Relaxed structures from a DFT study of the reaction O-H* + SiMe(NMe2)3 → O-SiMe(NMe2)2* + HNMe2 (first ligand exchange) on amorphous SiO2 with 4.1 OH per nm²

They can include metastable forms, forms that only their symmetry keeps from distorting, and reference structures, such as a clean host or a free molecule. Many lattices were held, and may come from another functional. Learned potentials proposed many of the starting structures, and made any amorphous part.

A slab (5 C, 26 H, 2 N, 60 O and 30 Si atoms), relaxed in r2SCAN+rVV10 with the first 34 atoms held:
123
Lattice="12.0481 0 0 -0.1842 12.0409 0 0 0 30" pbc="T T F"
H 6.495 8.504 6
H 1.397 2.37 6.221
H 5.891 4.253 6.189
H 11.44 11.547 6.235
O 0.269 11.591 6.618
O 0.771 2.226 6.933
O 8.161 3.645 7.092
H 10.633 4.226 7.212
Si 6.606 3.958 7.436
Si 6.571 8.685 7.449
Si 0.771 0.764 7.654
O 7.192 10.182 7.744
H 2.94 4.14 7.884
Si 9.444 3.98 8.027
O 5.941 2.668 8.148
O 7.549 7.546 8.092
O 5.076 8.57 8.086
O 2.237 0.405 8.21
O 6.488 5.182 8.481
O 9.145 0.083 8.704
O 11.695 0.874 8.784
O 9.067 5.368 8.81
O 3.884 10.753 8.875
O 9.703 2.679 8.951
Si 7.654 6.183 8.968
Si 7.948 10.878 9.001
Si 3.326 0.06 9.346
Si 10.2 1.178 9.301
Si 4.285 9.267 9.312
O 8.806 9.659 9.647
O 2.968 8.441 9.835
O 6.863 11.426 10.101
O 5.329 9.28 10.562
O 2.308 11.819 10.685
Si 3.012 4.29 9.324
O 2.983 5.884 9.47
O 4.47 1.166 9.66
Si 5.363 2.518 9.668
O 4.384 3.753 9.989
O 1.804 3.549 10.115
O 7.319 6.415 10.536
Si 2.835 7.022 10.575
O 6.53 2.621 10.802
O 10.355 1.1 10.903
Si 9.192 9.475 11.221
O 1.385 6.806 11.28
O 11.731 3.294 11.535
O 10.671 10.002 11.539
Si 1.302 3.302 11.636
O 4.124 7.025 11.575
O 8.998 7.959 11.708
Si 7.104 11.494 11.705
O 9.04 3.188 11.763
Si 10.454 2.379 11.904
Si 4.956 8.396 11.908
O 7.966 0.864 12.044
Si 7.61 2.438 12.002
Si 7.654 7.08 11.965
Si 2.008 0.268 12.145
O 8.168 10.36 12.107
O 1.936 1.904 12.2
O 0.342 11.756 12.401
O 6.402 7.992 12.488
O 1.741 4.575 12.579
Si 1.19 6.109 12.741
O 5.854 11.331 12.72
O 3.965 9.254 12.849
Si 11.408 10.574 12.861
O 7.946 6.052 13.169
O 2.774 11.623 13.275
O 10.734 1.858 13.397
O 11.752 6.049 13.395
O 0.17 9.301 13.447
O 7.119 2.777 13.506
O 1.972 7.178 13.699
O 10.36 11.268 13.917
Si 3.367 10.266 13.961
H 2.663 2.833 14.444
Si 1.16 8.424 14.396
Si 5.954 11.286 14.371
Si 10.316 0.752 14.497
H 8.034 10.455 14.497
Si 8.269 6.475 14.723
O 9.755 7.155 14.735
O 8.762 1.019 14.843
H 0.995 3.31 14.772
O 6.232 0.74 14.941
Si 7.369 1.887 14.869
Si 11.224 6.505 14.891
O 2.277 9.487 14.886
O 7.15 10.29 14.851
O 4.578 10.674 14.937
H 7.085 8.381 15.11
C 1.947 3.051 15.242
O 7.161 7.445 15.354
O 0.193 7.665 15.463
O 8.344 5.127 15.637
H 3.686 1.095 15.681
O 11.217 0.957 15.8
H 2.318 3.939 15.782
H 9.271 4.963 15.912
O 11.043 5.259 15.889
H 7.508 3.746 16.045
N 1.791 1.896 16.107
O 7.234 2.809 16.165
H 11.501 4.43 16.243
C 3.062 1.345 16.546
Si 0.29 1.568 16.826
H 2.915 0.434 17.127
H 9.629 2.607 17.096
H 3.631 2.059 17.162
N 11.671 3.116 17.35
C 10.281 3.078 17.833
H 0.635 11.427 17.839
H 1.519 3.787 17.998
H 9.922 4.098 18.012
C 0.461 0.351 18.209
C 0.479 3.8 18.332
H 0.163 4.844 18.436
H 11.533 0.174 18.672
H 10.189 2.527 18.78
H 1.15 0.689 18.986
H 0.426 3.331 19.324

A slab (5 C, 26 H, 2 N, 60 O and 30 Si atoms), relaxed in r2SCAN+rVV10 with the first 34 atoms held:
123
Lattice="12.0481 0 0 -0.1842 12.0409 0 0 0 30" pbc="T T F"
H 6.495 8.504 6
H 1.397 2.37 6.221
H 5.891 4.253 6.189
H 11.44 11.547 6.235
O 0.269 11.591 6.618
O 0.771 2.226 6.933
O 8.161 3.645 7.092
H 10.633 4.226 7.212
Si 6.606 3.958 7.436
Si 6.571 8.685 7.449
Si 0.771 0.764 7.654
O 7.192 10.182 7.744
H 2.94 4.14 7.884
Si 9.444 3.98 8.027
O 5.941 2.668 8.148
O 7.549 7.546 8.092
O 5.076 8.57 8.086
O 2.237 0.405 8.21
O 6.488 5.182 8.481
O 9.145 0.083 8.704
O 11.695 0.874 8.784
O 9.067 5.368 8.81
O 3.884 10.753 8.875
O 9.703 2.679 8.951
Si 7.654 6.183 8.968
Si 7.948 10.878 9.001
Si 3.326 0.06 9.346
Si 10.2 1.178 9.301
Si 4.285 9.267 9.312
O 8.806 9.659 9.647
O 2.968 8.441 9.835
O 6.863 11.426 10.101
O 5.329 9.28 10.562
O 2.308 11.819 10.685
Si 3.014 4.287 9.324
O 2.984 5.881 9.469
O 4.469 1.166 9.66
Si 5.364 2.517 9.668
O 4.387 3.753 9.989
O 1.809 3.541 10.116
O 7.32 6.414 10.537
Si 2.835 7.022 10.572
O 6.528 2.616 10.805
O 10.354 1.099 10.902
Si 9.19 9.476 11.222
O 1.382 6.805 11.269
O 11.733 3.29 11.533
O 10.668 10.005 11.542
Si 1.304 3.3 11.637
O 4.123 7.026 11.575
O 9.037 3.192 11.748
O 8.998 7.959 11.709
Si 7.102 11.496 11.706
Si 10.449 2.382 11.895
Si 4.957 8.395 11.908
O 7.968 0.864 12.046
Si 7.611 2.438 12.002
Si 7.656 7.078 11.967
Si 2.006 0.268 12.144
O 8.163 10.358 12.108
O 1.938 1.905 12.216
O 0.336 11.764 12.399
O 6.402 7.987 12.489
O 1.739 4.576 12.574
Si 1.184 6.111 12.73
O 5.851 11.338 12.721
O 3.971 9.255 12.852
Si 11.406 10.578 12.862
O 7.952 6.05 13.171
O 2.762 11.616 13.276
O 10.712 1.862 13.39
O 11.745 6.058 13.381
O 0.172 9.307 13.447
O 7.132 2.781 13.509
O 1.969 7.176 13.689
O 10.36 11.272 13.921
Si 3.366 10.264 13.962
Si 1.159 8.422 14.392
Si 5.945 11.297 14.374
Si 10.309 0.756 14.493
H 8.022 10.459 14.506
H 0.88 2.584 14.594
Si 8.276 6.465 14.726
O 9.757 7.153 14.744
O 6.227 0.751 14.941
O 8.76 1.018 14.861
Si 7.369 1.893 14.876
Si 11.226 6.499 14.886
O 2.28 9.477 14.886
O 7.137 10.294 14.856
O 4.569 10.687 14.941
H 1.704 4.08 15.07
H 7.077 8.361 15.114
C 1.421 3.076 15.403
O 7.161 7.427 15.361
O 0.197 7.659 15.459
H 2.354 2.528 15.593
O 8.37 5.116 15.636
O 11.264 0.975 15.76
H 9.3 4.958 15.907
O 11.073 5.233 15.871
H 7.517 3.751 16.05
H 11.665 4.422 16.096
O 7.232 2.817 16.168
N 0.564 3.18 16.587
H 2.194 0.769 16.739
Si 11.686 1.777 17.132
H 1.467 11.2 17.231
H 9.63 3.081 17.437
H 1.564 4.872 17.353
C 1.816 0.188 17.583
C 1.276 3.866 17.678
C 10.183 2.353 18.037
H 2.18 3.323 17.979
N 0.6 0.779 18.122
H 9.495 1.525 18.227
H 2.604 0.159 18.346
H 0.626 3.965 18.55
H 11.682 11.024 18.945
H 10.422 2.82 18.996
C 0.068 0.015 19.236
H 11.216 0.483 19.636
H 0.623 12.001 20.045

A slab (5 C, 26 H, 2 N, 60 O and 30 Si atoms), relaxed in r2SCAN+rVV10 with the first 34 atoms held:
123
Lattice="12.0481 0 0 -0.1842 12.0409 0 0 0 30" pbc="T T F"
H 6.495 8.504 6
H 1.397 2.37 6.221
H 5.891 4.253 6.189
H 11.44 11.547 6.235
O 0.269 11.591 6.618
O 0.771 2.226 6.933
O 8.161 3.645 7.092
H 10.633 4.226 7.212
Si 6.606 3.958 7.436
Si 6.571 8.685 7.449
Si 0.771 0.764 7.654
O 7.192 10.182 7.744
H 2.94 4.14 7.884
Si 9.444 3.98 8.027
O 5.941 2.668 8.148
O 7.549 7.546 8.092
O 5.076 8.57 8.086
O 2.237 0.405 8.21
O 6.488 5.182 8.481
O 9.145 0.083 8.704
O 11.695 0.874 8.784
O 9.067 5.368 8.81
O 3.884 10.753 8.875
O 9.703 2.679 8.951
Si 7.654 6.183 8.968
Si 7.948 10.878 9.001
Si 3.326 0.06 9.346
Si 10.2 1.178 9.301
Si 4.285 9.267 9.312
O 8.806 9.659 9.647
O 2.968 8.441 9.835
O 6.863 11.426 10.101
O 5.329 9.28 10.562
O 2.308 11.819 10.685
Si 3.021 4.298 9.324
O 3.01 5.894 9.458
O 4.469 1.165 9.66
Si 5.364 2.516 9.668
O 4.388 3.752 9.989
O 1.809 3.582 10.128
O 7.319 6.416 10.536
Si 2.843 7.02 10.573
O 6.527 2.615 10.808
O 10.354 1.101 10.902
Si 9.188 9.478 11.223
O 1.395 6.78 11.272
O 11.73 3.299 11.521
O 10.664 10.013 11.545
Si 1.3 3.312 11.642
O 4.126 7.03 11.581
O 9.036 3.195 11.746
O 8.999 7.96 11.707
Si 7.102 11.498 11.706
Si 10.45 2.389 11.891
Si 4.959 8.4 11.911
O 7.971 0.865 12.048
Si 7.612 2.44 12.003
Si 7.655 7.081 11.965
Si 2.002 0.274 12.138
O 8.161 10.359 12.109
O 1.936 1.909 12.191
O 0.332 11.773 12.398
O 6.405 7.996 12.488
O 1.72 4.566 12.617
Si 1.182 6.11 12.743
O 5.851 11.345 12.722
O 3.972 9.262 12.853
Si 11.403 10.588 12.863
O 7.944 6.054 13.17
O 2.758 11.624 13.274
O 10.723 1.877 13.387
O 11.737 6.078 13.379
O 0.172 9.319 13.446
O 7.139 2.783 13.512
O 1.965 7.187 13.692
O 10.364 11.285 13.927
Si 3.365 10.272 13.961
Si 1.156 8.432 14.394
Si 5.947 11.304 14.374
Si 10.325 0.774 14.495
H 8.024 10.468 14.52
H 1.342 3.059 14.67
Si 8.263 6.482 14.724
O 9.744 7.174 14.73
O 6.239 0.755 14.945
O 8.776 1.03 14.869
H 2.274 1.57 14.867
Si 7.38 1.898 14.879
Si 11.212 6.518 14.882
O 2.277 9.489 14.887
O 7.134 10.298 14.856
O 4.566 10.702 14.94
H 7.071 8.382 15.107
C 1.775 2.378 15.407
O 7.148 7.447 15.352
O 0.186 7.675 15.458
O 8.35 5.139 15.642
O 11.262 1.008 15.774
H 2.553 2.93 15.942
H 9.284 4.977 15.9
O 11.038 5.262 15.862
H 7.519 3.757 16.058
O 7.24 2.821 16.174
H 11.5 4.429 16.252
Si 0.462 1.754 16.54
H 3.127 0.84 17.058
H 9.751 2.531 17.159
N 11.765 3.181 17.277
H 2.404 11.219 17.348
C 2.496 0.218 17.695
N 1.115 0.669 17.671
H 1.604 3.977 17.816
C 10.418 3.045 17.852
H 10.005 4.039 18.055
C 0.602 3.864 18.234
H 0.08 10.848 18.212
H 11.26 0.208 18.446
H 0.209 4.864 18.447
C 0.062 11.906 18.513
H 2.901 0.266 18.715
H 10.432 2.493 18.801
H 0.683 3.31 19.179
H 0.372 11.96 19.566

A slab (5 C, 26 H, 2 N, 60 O and 30 Si atoms), relaxed in r2SCAN+rVV10 with the first 34 atoms held:
123
Lattice="12.0481 0 0 -0.1842 12.0409 0 0 0 30" pbc="T T F"
H 6.495 8.504 6
H 1.397 2.37 6.221
H 5.891 4.253 6.189
H 11.44 11.547 6.236
O 0.269 11.59 6.618
O 0.771 2.226 6.933
O 8.161 3.645 7.092
H 10.634 4.226 7.212
Si 6.606 3.958 7.436
Si 6.571 8.685 7.449
Si 0.771 0.764 7.654
O 7.192 10.182 7.744
H 2.94 4.14 7.884
Si 9.444 3.98 8.027
O 5.941 2.668 8.148
O 7.549 7.546 8.092
O 5.076 8.57 8.086
O 2.237 0.405 8.21
O 6.488 5.182 8.481
O 9.145 0.083 8.704
O 11.695 0.874 8.784
O 9.067 5.368 8.81
O 3.884 10.753 8.875
O 9.703 2.679 8.951
Si 7.654 6.183 8.968
Si 7.948 10.878 9
Si 3.326 0.06 9.346
Si 10.2 1.178 9.301
Si 4.285 9.267 9.312
O 8.806 9.659 9.647
O 2.968 8.441 9.835
O 6.863 11.426 10.101
O 5.329 9.28 10.562
O 2.308 11.819 10.685
Si 3.016 4.29 9.324
O 3 5.885 9.461
O 4.47 1.164 9.661
Si 5.364 2.516 9.668
O 4.384 3.75 9.991
O 1.806 3.558 10.123
O 7.32 6.414 10.537
Si 2.842 7.02 10.569
O 6.528 2.62 10.805
O 10.354 1.099 10.902
Si 9.188 9.475 11.222
O 1.39 6.796 11.261
O 11.732 3.289 11.539
O 10.668 10.002 11.537
Si 1.303 3.304 11.643
O 4.125 7.026 11.576
O 8.997 7.959 11.71
Si 7.102 11.497 11.706
O 9.037 3.193 11.755
Si 10.449 2.381 11.898
Si 4.959 8.395 11.909
O 7.97 0.865 12.04
Si 7.61 2.439 12.002
Si 7.656 7.076 11.968
Si 2.004 0.27 12.142
O 8.164 10.359 12.109
O 1.94 1.907 12.213
O 0.332 11.769 12.393
O 6.403 7.988 12.491
O 1.73 4.575 12.592
Si 1.18 6.114 12.725
O 5.853 11.346 12.726
O 3.973 9.257 12.852
Si 11.41 10.575 12.854
O 7.949 6.049 13.172
O 2.753 11.614 13.278
O 10.713 1.856 13.393
O 11.734 6.086 13.353
O 0.185 9.31 13.435
O 7.127 2.777 13.509
O 1.971 7.174 13.686
O 10.366 11.262 13.919
Si 3.364 10.264 13.962
Si 1.16 8.419 14.388
Si 5.941 11.302 14.379
Si 10.3 0.744 14.486
H 8.016 10.462 14.527
H 0.924 2.473 14.57
Si 8.275 6.465 14.728
O 9.75 7.166 14.737
O 8.748 0.994 14.839
Si 7.37 1.888 14.873
Si 11.217 6.502 14.869
O 2.282 9.472 14.887
O 7.127 10.296 14.865
O 4.562 10.693 14.942
O 6.219 0.756 14.952
H 1.931 3.845 15.064
H 7.065 8.351 15.118
C 1.463 2.918 15.406
O 7.154 7.418 15.367
O 0.191 7.661 15.449
O 8.383 5.119 15.638
H 2.265 2.235 15.718
O 11.233 0.96 15.769
O 11.079 5.22 15.825
H 9.322 4.956 15.884
H 7.553 3.75 16.04
H 11.686 4.378 16.021
O 7.275 2.815 16.169
H 1.128 11.72 16.205
N 0.525 3.21 16.503
Si 11.717 1.764 17.105
H 1.645 4.853 17.209
C 1.367 11.772 17.268
H 2.433 12.025 17.367
H 9.53 2.787 17.499
C 1.246 3.905 17.586
H 1.222 10.769 17.691
N 0.697 0.696 17.938
H 2.082 3.306 17.968
C 10.295 2.333 18.136
H 0.566 4.134 18.41
H 9.828 1.483 18.641
H 10.569 3.068 18.896
C 0.934 0.772 19.365
H 1.966 1.078 19.594
H 0.258 1.489 19.835
H 0.583 11.836 19.839

A slab (5 C, 26 H, 2 N, 60 O and 30 Si atoms), relaxed in r2SCAN+rVV10 with the first 34 atoms held:
123
Lattice="12.0481 0 0 -0.1842 12.0409 0 0 0 30" pbc="T T F"
H 6.495 8.504 6
H 1.397 2.37 6.221
H 5.891 4.253 6.189
H 11.44 11.547 6.235
O 0.269 11.591 6.618
O 0.771 2.226 6.933
O 8.161 3.645 7.092
H 10.633 4.226 7.212
Si 6.606 3.958 7.436
Si 6.571 8.685 7.449
Si 0.771 0.764 7.654
O 7.192 10.182 7.744
H 2.94 4.14 7.884
Si 9.444 3.98 8.027
O 5.941 2.668 8.148
O 7.549 7.546 8.092
O 5.076 8.57 8.086
O 2.237 0.405 8.21
O 6.488 5.182 8.481
O 9.145 0.083 8.704
O 11.695 0.874 8.784
O 9.067 5.368 8.81
O 3.884 10.753 8.875
O 9.703 2.679 8.951
Si 7.654 6.183 8.968
Si 7.948 10.878 9.001
Si 3.326 0.06 9.346
Si 10.2 1.178 9.301
Si 4.285 9.267 9.312
O 8.806 9.659 9.647
O 2.968 8.441 9.835
O 6.863 11.426 10.101
O 5.329 9.28 10.562
O 2.308 11.819 10.685
Si 3.016 4.288 9.325
O 2.994 5.883 9.464
O 4.469 1.165 9.661
Si 5.365 2.516 9.668
O 4.387 3.751 9.991
O 1.81 3.551 10.123
O 7.319 6.415 10.537
Si 2.84 7.02 10.569
O 6.528 2.615 10.806
O 10.353 1.098 10.902
Si 9.189 9.474 11.221
O 1.387 6.799 11.264
O 11.732 3.289 11.536
O 10.668 10.004 11.538
Si 1.303 3.302 11.642
O 4.124 7.026 11.575
O 8.997 7.958 11.71
Si 7.102 11.495 11.706
O 9.037 3.191 11.754
Si 10.448 2.38 11.898
Si 4.957 8.396 11.909
O 7.97 0.862 12.046
Si 7.61 2.436 12.004
Si 7.655 7.078 11.967
Si 2.005 0.269 12.144
O 8.163 10.356 12.108
O 1.937 1.906 12.219
O 0.334 11.767 12.396
O 6.402 7.989 12.49
O 1.73 4.575 12.588
Si 1.181 6.113 12.726
O 5.852 11.338 12.722
O 3.969 9.255 12.851
Si 11.405 10.578 12.857
O 7.947 6.049 13.17
O 2.759 11.616 13.277
O 10.713 1.86 13.394
O 11.735 6.077 13.36
O 0.176 9.309 13.439
O 7.13 2.775 13.511
O 1.967 7.175 13.688
O 10.358 11.267 13.916
Si 3.364 10.264 13.961
Si 1.158 8.423 14.388
Si 5.945 11.294 14.375
Si 10.308 0.75 14.494
H 8.019 10.451 14.503
H 0.863 2.644 14.613
Si 8.269 6.463 14.726
O 9.748 7.158 14.74
O 6.227 0.746 14.947
O 8.758 1.007 14.856
Si 7.371 1.886 14.877
Si 11.219 6.507 14.869
O 2.278 9.478 14.886
O 7.134 10.288 14.856
O 4.567 10.685 14.94
H 7.064 8.353 15.113
H 1.778 4.062 15.157
O 7.152 7.42 15.365
C 1.414 3.073 15.45
O 0.189 7.663 15.451
O 8.364 5.115 15.636
H 2.294 2.447 15.657
O 11.26 0.96 15.761
O 11.074 5.231 15.838
H 9.296 4.941 15.889
H 7.527 3.744 16.046
H 11.658 4.415 16.083
O 7.24 2.811 16.17
N 0.525 3.203 16.618
H 1.878 0.383 17.04
Si 11.837 1.673 17.123
H 1.483 4.91 17.406
C 1.237 3.888 17.713
C 1.066 0.495 17.765
H 10.385 4.073 17.847
H 0.463 11.537 17.916
H 2.173 3.376 17.972
H 8.885 3.162 18.105
N 10.665 2.032 18.295
C 9.926 3.276 18.432
H 0.605 3.937 18.602
H 1.496 0.827 18.713
H 9.033 0.771 18.781
H 10.633 0.03 18.961
C 10.073 0.961 19.082
H 9.917 3.595 19.483
H 10.074 1.218 20.149
